Simulation summary

Task: estimate the r²SCAN+rVV10 result for LiNO3·3H2O (112) (space group #63) (O (out of NO3H) termination above H, NO2H (out of NO3H) and H).
Answer: outer atoms move out from slab middle (O) -0.70 Å